Simulation summary

1. beta-Ga₂O₃ (space group C2/m, no. 12), oxygen self-interstitial (Oᵢ), spin-polarized, total moment 0 μB at charge state 0 and 1 μB at charge state -1, not the lowest-energy structure but a metastable one at charge state 0: HISS (remark: a lower electronic state was found; one charge is never the lowest (negative U); one vibration describes it poorly; from an extrapolated curve; such values missed their lab check) electron–phonon coupling strength (Huang–Rhys factor) in charge state -1, from the geometry of charge state 0 150
2. zinc-blende GaAs (space group F-43m), O on As's site next to interstitial H, net spin 0 μB at charge +2 and 1 μB at charge +1: HISS (remark: one charge is never the lowest (negative U); one vibration describes it poorly; such values missed their lab check) electron–phonon coupling strength (Huang–Rhys factor) in charge state +2, from the geometry of charge state +1 22, effective phonon frequency ħΩ for charge state +2 in the +2/+1 configuration coordinate diagram 27 meV, electron–phonon coupling strength (Huang–Rhys factor) in charge state +1, from the geometry of charge state +2 20, effective phonon frequency ħΩ for charge state +1 in the +2/+1 configuration coordinate diagram 28 meV, 0 K emission peak width (FWHM) for capture of a CBM electron by the +2 charge state 0.10 eV
3. hexagonal La₂O₃, copper dopant on a lanthanum site (Cu_La), total magnetic moment 1 μB for q = -1 and 0 μB for q = -2: HISS (remark: it has rearranged away from the named sites; one vibration describes it poorly; such values missed their lab check) electron–phonon coupling strength (Huang–Rhys factor) in charge state -1, from the geometry of charge state -2 59, effective phonon frequency ħΩ for charge state -1 in the -1/-2 configuration coordinate diagram 26 meV, electron–phonon coupling strength (Huang–Rhys factor) in charge state -2, from the geometry of charge state -1 89, effective phonon frequency ħΩ for charge state -2 in the -1/-2 configuration coordinate diagram 23 meV, 0 K emission peak width (FWHM) for capture of a CBM electron by the -1 charge state 0.50 eV
4. α-quartz SiO₂ (space group P3₂21, no. 154), fluorine–hydrogen complex (F_O–Hᵢ), total magnetic moment 1 μB for q = -1 and 0 μB for q = -2: DD-r²SCAN (remark: it has rearranged away from the named sites; one charge is never the lowest (negative U); the pair isn't bound at some charges; one vibration describes it poorly; such values missed their lab check) electron–phonon coupling strength (Huang–Rhys factor) in charge state -1, from the geometry of charge state -2 49, effective phonon frequency ħΩ for charge state -1 in the -1/-2 configuration coordinate diagram 34 meV, electron–phonon coupling strength (Huang–Rhys factor) in charge state -2, from the geometry of charge state -1 54, effective phonon frequency ħΩ for charge state -2 in the -1/-2 configuration coordinate diagram 37 meV, spectral width of the emission at T = 0 K (h⁺ capture, initial q = -2) 0.67 eV